compound	space group	case	method	lowest q = 0 optical phonon frequency ν_opt (minus sign if imaginary) [1/cm]
4H-germanium	#194	(0001) in-plane biaxial strain of -4.5%	GFN1-xTB (tight binding)	28.28